Simulation summary

Task: estimate the B3LYP-D4/C-PCM result for the second transition state in the aqueous cleavage of the Si-N bond of Si(NH2)2(OH)-NHSiH3 (a cluster model of silicon nitride) by HF with acetic acid (3 further explicit waters, etchant at 1 mol/L, its parts already together, associative path; at this point: H transfer).
Answer: distance between the central Si and the leaving N 1.725 Å and imaginary frequency magnitude 400 cm^-1

Q: What does B3LYP-D4/C-PCM give for the eighth transition state in the aqueous cleavage of the Si-N bond of Si(NH2)2F-NHSiH3 (a cluster model of silicon nitride) by water (helped by H2SO4) (3 further explicit waters, etchant at 1 mol/L, its parts already together, associative path; at this point: H transfer)?
A: The distance between the central Si and the leaving N is 1.964 Å and the imaginary frequency magnitude is 675 cm^-1.

Q: What does B3LYP-D4/C-PCM give for the second transition state in the aqueous cleavage of the Si-N bond of Si(OSiH3)(NH2)2-NHSiH3 (a cluster model of silicon oxynitride) by HF2⁻ (3 further explicit waters, etchant at 1 mol/L, associative path; at this point: H transfer)?
A: The distance between the central Si and the leaving N is 1.903 Å and the imaginary frequency magnitude is 748 cm^-1.

Task: estimate the B3LYP-D4/C-PCM result for the second transition state in the aqueous cleavage of the Si-N bond of Si(OSiH3)3-NHSiH3 (a cluster model of silicon oxynitride) by acid hydrolysis with H3O⁺ (3 further explicit waters, etchant at 1 mol/L, associative path; at this point: Si-N breaks and H transfer).
Answer: distance between the central Si and the leaving N 2.519 Å and imaginary frequency magnitude 164 cm^-1

Q: What does B3LYP-D4/C-PCM give for TS3 (Si–N bond cleavage by H$_{3}$PO$_{4}$, Si nitride model cluster Si(NH$_{2}$)F$_{2}$-NH$_{2}$, aqueous phase) (3 further explicit waters, etchant at 1 mol/L, associative path; at this point: H transfer)?
A: The distance between the central Si and the leaving N is 1.951 Å and the imaginary frequency magnitude is 888 cm^-1.

Q: What does ωB97X-D3(BJ) give for gaseous Si(NEt2) (name: (diethylamido)silicon)?
A: The Si–N separation is 1.705 Å.

Q: What does B3LYP-D4/C-PCM give for the sixth transition state in the aqueous cleavage of the Si-N bond of Si(NH2)2F-NHSiH3 (a cluster model of silicon nitride) by water (helped by H3PO4) (3 further explicit waters, etchant at 1 mol/L, associative path; at this point: Si-O forms)?
A: The distance between the central Si and the leaving N is 1.761 Å, the imaginary frequency magnitude is 90 cm^-1, the Si-O distance (forming bond) is 2.460 Å and the angle between the incoming and leaving groups at the reaction center is 173 °.

Task: estimate the B3LYP-D4/C-PCM result for the first intermediate in the aqueous cleavage of the Si-N bond of Si(OH)-NH at a corner of the cage Si4(NH)6, whose other corners bear H (a cluster model of silicon nitride) by water (helped by H3PO4) (3 further explicit waters, etchant at 1 mol/L, associative path; at this point: adduct).
Answer: distance between the central Si and the leaving N 1.759 Å

Task: estimate the B3LYP-D4/C-PCM result for the first transition state in the aqueous cleavage of the Si-N bond of Si(NHSiH3)2(NH2)-NHSiH3 (a cluster model of silicon nitride) by H3PO4 (3 further explicit waters, etchant at 1 mol/L, associative path; at this point: Si-O forms).
Answer: distance between the central Si and the leaving N 1.729 Å, imaginary frequency magnitude 64 cm^-1, Si-O distance (forming bond) 2.269 Å and angle between the incoming and leaving groups at the reaction center 81 °

Task: estimate the B3LYP-D4/C-PCM result for the first intermediate in the aqueous cleavage of the Si-N bond of Si(NHSiH3)2F-NHSiH3 (a cluster model of silicon nitride) by HO2⁻ (keeping its O-O bond) (3 further explicit waters, etchant at 1 mol/L, associative path; at this point: adduct).
Answer: distance between the central Si and the leaving N 1.768 Å, new Si–O bond length 1.820 Å and angle of the new bond relative to the bond to the leaving group 94 °

Task: estimate the r²SCAN result for the Si_Al-N_i pair in Al in Fm$\bar{3}$m (108-atom host supercell).
Answer: d(Si–N) in the lowest-energy structure found 3.34 Å

Q: What does ωB97X-D3(BJ) give for gaseous Si(NMe2)2(OiPr)⁺ (singlet, cation of: bis(dimethylamido)(isopropoxo)silicon)?
A: The r(Si-N) (center to ligand) is 1.647 Å, the Si–O separation is 1.573 Å, the N-Si-N bond angle is 122 °, the minimum bond angle θ(N–Si–O) is 116 ° and the maximum N-Si-O angle is 122 °.

Task: estimate the B3LYP-D4/C-PCM result for the second intermediate in the aqueous cleavage of the Si-N bond of Si(NHSiH3)F2-NHSiH3 (a cluster model of silicon nitride) by acid hydrolysis with H3O⁺ (3 further explicit waters, etchant at 1 mol/L, associative path; at this point: adduct).
Answer: distance between the central Si and the leaving N 1.874 Å, new Si–O bond length 1.685 Å and angle of the new bond relative to the bond to the leaving group 113 °

Task: estimate the B3LYP-D4/C-PCM result for the fifth intermediate in the aqueous cleavage of the Si-N bond of Si(NH2)3-NHSi(NH2)3 (a cluster model of silicon nitride) by HF with H3O⁺ (3 further explicit waters, etchant at 1 mol/L, its parts already together, associative path; at this point: adduct).
Answer: distance between the central Si and the leaving N 1.788 Å

Q: What does B3LYP-D4/C-PCM give for the first transition state in the aqueous cleavage of the Si-N bond of Si(NH2)2(OH)-NHSiH3 (a cluster model of silicon nitride) by F⁻ with NH4⁺ (3 further explicit waters, etchant at 1 mol/L, its parts already together, associative path; at this point: Si-F forms)?
A: The distance between the central Si and the leaving N is 1.720 Å, the imaginary frequency magnitude is 98 cm^-1, the Si-F distance (forming bond) is 2.422 Å and the angle between the incoming and leaving groups at the reaction center is 78 °.

Task: estimate the B3LYP-D4/C-PCM result for the intermediate in the aqueous cleavage of the Si-N bond of Si(OH)3-N(SiH3)2 (a cluster model of silicon nitride) by H2SO4 (3 further explicit waters, etchant at 1 mol/L, its parts already together, associative path; at this point: adduct).
Answer: distance between the central Si and the leaving N 1.986 Å

Q: What does B3LYP-D4/C-PCM give for the fifth intermediate in the aqueous cleavage of the Si-N bond of Si(OSiH3)2(NH2)-NHSiH3 (a cluster model of silicon oxynitride) by water (helped by H3PO4) (3 further explicit waters, etchant at 1 mol/L, associative path; at this point: adduct)?
A: The distance between the central Si and the leaving N is 1.976 Å.

Q: What does B3LYP-D4/C-PCM give for the intermediate in the aqueous cleavage of the Si-N bond of Si(OH)3-N(SiH3)2 (a cluster model of silicon nitride) by HF with HCl (3 further explicit waters, etchant at 1 mol/L, its parts already together, associative path; at this point: adduct)?
A: The distance between the central Si and the leaving N is 2.048 Å, the new Si–F bond length is 1.688 Å and the angle of the new bond relative to the bond to the leaving group is 177 °.

Q: What does B3LYP-D4/C-PCM give for the fourth transition state in the aqueous cleavage of the Si-N bond of SiF3-N(SiH3)2 (a cluster model of silicon nitride) by NH2O⁻ (3 further explicit waters, etchant at 1 mol/L, associative path; at this point: Si-O forms)?
A: The distance between the central Si and the leaving N is 1.776 Å, the imaginary frequency magnitude is 99 cm^-1, the Si-O distance (forming bond) is 2.538 Å and the angle between the incoming and leaving groups at the reaction center is 176 °.

Task: estimate the B3LYP-D4/C-PCM result for the sixth transition state in the aqueous cleavage of the Si-N bond of Si(NH2)3-N(SiH3)2 (a cluster model of silicon nitride) by water (helped by NH4⁺) (3 further explicit waters, etchant at 1 mol/L, associative path; at this point: H transfer).
Answer: distance between the central Si and the leaving N 2.016 Å and imaginary frequency magnitude 1006 cm^-1

Q: What does ωB97X-D3(BJ) give for the gas-phase silyl-transfer TS leading from the reactants SiH$_{3}$N(CH$_{3}$)$_{2}$ and SiHCl$_{3}$ to the products SiH$_{3}$SiCl$_{3}$ and HN(CH$_{3}$)$_{2}$ (step 1 of 2 on the singlet surface)?
A: The Si–N separation for the bond that undergoes scission in the reaction is 1.85 Å, the MBO of the Si–N bond that breaks in the reaction is 0.79, the H–Si separation for the bond that undergoes scission in the reaction is 2.31 Å, the MBO of the H–Si bond that breaks in the reaction is 0.12, the Si–Si distance (bond formed in the reaction) is 4.20 Å and the bond order (Mayer) of the Si-Si bond created by the reaction is 0.00.

Q: What does ωB97X-D3(BJ) give for the reactant complex of the gas-phase ligand exchange Cu(Me-amd) + SiH3N(CH3)2 → Cu(N(CH3)2) + SiH3N(C(CH3)(NCH3))(CH3) (singlet; Me-amd: N,N'-dimethylacetamidinate)?
A: The separation of the silicon and nitrogen atoms between which the reaction forms a bond is 3.20 Å and the Si-N Mayer bond order (bond formed by the reaction) is 0.05.

Task: estimate the ωB97X-D3(BJ) result for the transition state of the gas-phase reaction Si(CH3)3(NHSi(CH3)3) + Si(OH)2(OSiH3)2 → Si(CH3)3(OSi(OH)(OSiH3)2) + Si(CH3)3(NH2) (singlet path; second reactant: a molecular model of a geminal silanol; surface modeled: silica).
Answer: breaking Si–N bond length 1.89 Å, Mayer bond order for the Si-N bond being cleaved 0.78, breaking H–O bond length 1.71 Å, Mayer bond order for the H-O bond being cleaved 0.10, Si-O distance (forming bond) 2.29 Å and Mayer bond order of the developing silicon–oxygen bond 0.31

Q: What does B3LYP-D4/C-PCM give for the first transition state in the aqueous cleavage of the Si-N bond of Si(NH2)2(OH)-NHSiH3 (a cluster model of silicon nitride) by H2O2 (keeping its O-O bond) (3 further explicit waters, etchant at 1 mol/L, associative path; at this point: Si-O forms)?
A: The distance between the central Si and the leaving N is 1.732 Å, the imaginary frequency magnitude is 130 cm^-1, the Si-O distance (forming bond) is 2.447 Å and the angle between the incoming and leaving groups at the reaction center is 174 °.